## AlPb (C2/m)
GGA-PBEsol results
density of states N(E) averaged over approximately E<sub>F</sub> ± 0.2 eV: 0.437 states/eV per atom
average band velocity magnitude at E<sub>F</sub>: 11.25 10⁵ m/s

## TiMo<sub>3</sub>S<sub>8</sub> (P-6m2), W<sub>Mo</sub> (site 1 of 2), 1 out of 12
rVV10 results
lattice parameter a: 3.251 Å
lattice parameter c: 24.62 Å
mean distance between the dopant and its 6 nearest neighbours: 2.440 Å
relative change in mean atomic volume: 0.039 %

## Si3CGe2 (I-4m2), (100) surface, 5.4 Å film
GGA-PBEsol results
E<sub>vac</sub> − E<sub>F</sub>: 4.98 eV

## GeTe (Pnma), (100) surface, 6.0 Å film
GGA-PBE results
remark: doubtful
calculated minimum direct band gap: 0.903 eV